{"formula": "hexagonal BN", "case": "nearest-neighbor V_B–H_i pair, at the measured lattice, charge -1, spin 1/2, about C2v symmetry, nucleus: B with 3 N at 1.41 to 1.48 Å, 1.41 Å from the atom with the most spin, mean of 2 alike", "xc": "HSE06 hybrid DFT", "remark": "in a test radical the isotropic part was over 25% off the all-electron value", "isotropic hyperfine parameter a for ¹¹B [MHz]": 8.56, "b(¹¹B) (A∥ = a + 2b) [MHz]": 5.22}
{"formula": "4H-SiC", "sg": "P63mc", "case": "B on Si's site next to interstitial C, 4H polytype, charge 0, spin 1/2, on the hexagonal site of Si, about Cs symmetry, nucleus: B with 3 C at 1.46 to 1.58 Å, part of the defect, 1.46 Å from the atom with the most spin", "xc": "PBEsol on HSE06 geometries", "isotropic hyperfine parameter a for ¹¹B [MHz]": -17.2, "b(¹¹B) (A∥ = a + 2b) [MHz]": -1.61, "¹¹B quadrupolar coupling constant CQ [MHz]": 4.98, "site spin magnetisation (Voronoi-cell integration) [electrons]": 0.000}
{"formula": "c-Si", "case": "nearest-neighbor B_Si–In_Si pair, charge -1, spin 1/2, about C3v symmetry, nucleus: B with 3 Si at 2.04 Å and 1 In at 2.46 Å, part of the defect and with the most spin", "xc": "HSE06 hybrid DFT", "remark": "in a test radical the isotropic part was over 25% off the all-electron value", "isotropic hyperfine parameter a for ¹¹B [MHz]": 24.6, "b(¹¹B) (A∥ = a + 2b) [MHz]": 17.6}
{"formula": "α-quartz SiO2", "case": "nearest-neighbor B_Si–F_O pair, charge -1, spin 1/2, about C1 symmetry, nucleus: B with 3 O at 1.43 to 1.44 Å and 1 F at 1.48 Å, part of the defect, 3.45 Å from the atom with the most spin", "xc": "HSE06 hybrid DFT", "remark": "this charge is never the stable one; in a test radical the isotropic part was over 25% off the all-electron value", "isotropic hyperfine parameter a for ¹¹B [MHz]": 4.90, "b(¹¹B) (A∥ = a + 2b) [MHz]": 1.48}
{"formula": "beta-Si3N4", "sg": "P63/m, No. 176", "case": "nearest-neighbor B_Si–C_Si pair, charge +1, spin 1, about Cs symmetry, nucleus: B with 4 N at 1.55 to 1.61 Å, part of the defect, 1.61 Å from the atom with the most spin", "xc": "PBEsol on HSE06 geometries", "isotropic hyperfine parameter a for ¹¹B [MHz]": -11.4, "b(¹¹B) (A∥ = a + 2b) [MHz]": 2.32, "¹¹B quadrupolar coupling constant CQ [MHz]": 0.72, "site spin magnetisation (Voronoi-cell integration) [electrons]": -0.011}